Q: What does r²SCAN+D3(BJ) give for Ti incorporated on the Sc sublattice (Ti$_{\mathrm{Sc}}$) (site 2 of 3) in Sc$_5$Si$_6$ (scandium silicide) (P2/m) (1 of 20 replaced)?
A: The DOS within ~0.4 eV of E$_F$ is 0.407 states/eV per atom.

Q: What does MS-PBEl give for a neutral Ti vacancy defect (Vac$_{\mathrm{Ti}}$) (15-fold site) in Ti$_3$AlC (titanium aluminum carbide) (Cmcm) (cell size N$_{atoms}$ = 30)?
A: The DOS within ~0.4 eV of E$_F$ is 0.703 states/eV per atom.